Q: What does r2SCAN+rVV10 give for the P<sub>Bi</sub> defect in R-phase bismuth ferrite (site fraction 1/8)?
A: The net spin magnetic moment per cell is 0.000 μB and the maximum spin magnetic moment on a single atom is 3.895 μB.

Q: What does r2SCAN give for the v<sub>P</sub> (q = 0) defect (site 2 of 4) in CdAl<sub>4</sub>P<sub>4</sub>Se [R3m, #160] (calculated in a cell of 40 atoms) (remark: doubtful: the moment doesn't fit the electron count, so bands are partly filled on this k-mesh)?
A: The net spin magnetic moment per cell is 0.778 μB and the maximum spin magnetic moment on a single atom is 0.076 μB.

Task: estimate the PBEsol result for the Ca<sub>2</sub>CrNbO<sub>6</sub> (010) surface [P2<sub>1</sub>/c, #14] (8.2-Å-thick slab) (remark: not the ground state).
Answer: surface energy per unit area 1.43 J/m²

Task: estimate the MGGAC result for the Sc<sub>2</sub>Co<sub>2</sub>Zn (100) surface [Immm, #71] (9.8-Å-thick slab).
Answer: DOS within ~0.2 eV of E<sub>F</sub> 0.712 states/eV per atom

Q: What does HSE06 give for the YScCS (11-20) surface [R3m, #160] (3.6-Å-thick slab)?
A: The theoretical band gap is 2.07 eV.

Task: estimate the PBEsol result for Cs<sub>3</sub>K<sub>3</sub>Te<sub>2</sub>SSe<sub>3</sub> [R3, #146].
Answer: atomic volume 40.3 Å³/atom

Q: What does MS0 give for the S<sub>Sb</sub> (q = 0) defect (next to 2 S and 4 Te) in Sb<sub>2</sub>STe<sub>2</sub> [P-1, #2] (30-atom cell, chemical potentials of the pure elements) (remark: doubtful: it includes the strain energy of another functional's geometry)?
A: The energy of formation is 1.13 eV.

Task: estimate the r2SCAN result for ordered TaCo<sub>6</sub>Al<sub>0.5</sub>Ga<sub>0.5</sub> [I4/mmm, #139] (remark: doubtful: it includes the strain energy of another functional's geometry).
Answer: ΔH<sub>f</sub> -0.09 eV per atom

Q: What does PBEsol give for Ga<sub>2</sub>AsBi [I-42d, #122]?
A: The theoretical band gap is 0.00 eV.

Task: estimate the r2SCAN result for the W<sub>Nb</sub> defect in niobium digermanide [P6<sub>4</sub>22, #181] (site fraction 1/9).
Answer: substitution energy E<sub>sub</sub> 1.54 eV

Task: estimate the HSE06 result for the Rb<sub>2</sub>CaSn<sub>2</sub>Se<sub>4</sub> (010) surface [C2/m, #12] (8.3-Å-thick slab).
Answer: ionization potential 4.51 eV

Task: estimate the HSE06 result for A15 V<sub>3</sub>Al.
Answer: theoretical band gap 0.00 eV
Measurements on it find a band gap of 0 eV (A15, a metal, no gap).

Task: estimate the r2SCAN result for In<sub>4</sub>N<sub>2</sub>PAs [P1, #1].
Answer: DOS within ~0.4 eV of E<sub>F</sub> 0.121 states/eV per atom

Task: estimate the LDA result for Hf3ZrS7Te [P3m1] (remark: doubtful).
Answer: DOS within ~0.4 eV of E<sub>F</sub> 0.154 states/eV per atom

Task: estimate the vdW-DF3-opt1 result for the AuGa (11-20) surface [P6<sub>3</sub>/mmc, #194] (9.6-Å-thick slab) (remark: doubtful: it includes the strain energy of another functional's geometry).
Answer: surface energy per unit area 1.00 J/m²

Q: What does r2SCAN+D3(BJ) give for a free-standing 2D crystal of InSb<sub>3</sub>S<sub>6</sub> [Cmc2<sub>1</sub>, #36] (2L)?
A: The ionization potential is 6.05 eV.